Computed values

| Crystal | Method | Remark | Result |
|---|---|---|---|
| amorphous Zr₀.₄₆Hf₀.₃₁Ta₀.₂₃O₂.₁₁₅ | r²SCAN+rVV10 | a learned potential made the glass | harmonic lattice specific heat CV at 500 K 0.400 J/(g K); harmonic lattice specific heat CV at 600 K 0.414 J/(g K) |
| amorphous Ta₀.₈₉Sc₀.₁₁O₂.₃₉ | r²SCAN+rVV10 | a learned potential made the glass | harmonic lattice specific heat CV at 100 K 0.130 J/(g K); harmonic lattice specific heat CV at 150 K 0.192 J/(g K); harmonic lattice specific heat CV at 200 K 0.240 J/(g K); harmonic lattice specific heat CV at 250 K 0.277 J/(g K); harmonic lattice specific heat CV at room temperature 0.305 J/(g K); harmonic lattice specific heat CV at 400 K 0.342 J/(g K) |
| amorphous In80Al13Zn7 oxide | r²SCAN+rVV10 | a learned potential made the glass | harmonic lattice specific heat CV at 500 K 0.451 J/(g K); harmonic lattice specific heat CV at 600 K 0.464 J/(g K) |
| amorphous B₀.₅₃Ca₀.₂Si₀.₁₈Al₀.₀₉O₁.₄₉ | r²SCAN+rVV10 | a learned potential made the glass | harmonic lattice specific heat CV at 500 K 1.05 J/(g K); harmonic lattice specific heat CV at 600 K 1.13 J/(g K) |
| amorphous Zn65Zr28Ga7 oxide | r²SCAN+rVV10 | a learned potential made the glass | harmonic lattice specific heat CV at 500 K 0.559 J/(g K); harmonic lattice specific heat CV at 600 K 0.575 J/(g K) |
| amorphous silicon aluminum oxynitride (Al/(Si+Al) = 0.11, N/(N+O) = 0.85) | r²SCAN+rVV10 | a learned potential made the glass | harmonic lattice specific heat CV at 500 K 0.960 J/(g K); harmonic lattice specific heat CV at 600 K 1.03 J/(g K) |
| amorphous Ge₀.₄₂Te₀.₅₈ | r²SCAN+rVV10 | a learned potential made the glass | harmonic lattice specific heat CV at 500 K 0.236 J/(g K); harmonic lattice specific heat CV at 600 K 0.237 J/(g K) |
| a-Si18.5B13.1Y4.7O63.7 | r²SCAN+rVV10 | a learned potential made the glass | harmonic lattice specific heat CV at 500 K 0.912 J/(g K); harmonic lattice specific heat CV at 600 K 0.975 J/(g K) |
| amorphous Si42C41H17 at 1.916 g/cm³ | r²SCAN+rVV10 | a learned potential made the glass | harmonic lattice specific heat CV at 100 K 0.186 J/(g K); harmonic lattice specific heat CV at 150 K 0.362 J/(g K); harmonic lattice specific heat CV at 200 K 0.533 J/(g K); harmonic lattice specific heat CV at 250 K 0.683 J/(g K); harmonic lattice specific heat CV at room temperature 0.809 J/(g K); harmonic lattice specific heat CV at 400 K 0.992 J/(g K) |
| amorphous silicon aluminum oxynitride (Al/(Si+Al) = 0.16, N/(N+O) = 0.59) | r²SCAN+rVV10 | a learned potential made the glass | harmonic lattice specific heat CV at 500 K 0.966 J/(g K); harmonic lattice specific heat CV at 600 K 1.03 J/(g K) |
| amorphous Sn₀.₀₆Ge₀.₂₈Te₀.₄₅Se₀.₂₁ | r²SCAN+rVV10 | a learned potential made the glass | harmonic lattice specific heat CV at 500 K 0.243 J/(g K); harmonic lattice specific heat CV at 600 K 0.244 J/(g K) |
| amorphous Ge₀.₀₈Si₀.₁₂Te₀.₈ | r²SCAN+rVV10 | a learned potential made the glass | harmonic lattice specific heat CV at 100 K 0.171 J/(g K); harmonic lattice specific heat CV at 150 K 0.194 J/(g K); harmonic lattice specific heat CV at 200 K 0.205 J/(g K); harmonic lattice specific heat CV at 250 K 0.211 J/(g K); harmonic lattice specific heat CV at room temperature 0.215 J/(g K); harmonic lattice specific heat CV at 400 K 0.218 J/(g K) |